Computed values

GGA-PBEsol gives orthorhombic HfPtZn in Cmcm a θ_D from the mean sound velocity of 265.1 K.
GGA-PBEsol predicts that orthorhombic Zr3AuC in Cmcm has a θ_D from the mean sound velocity of 360.4 K.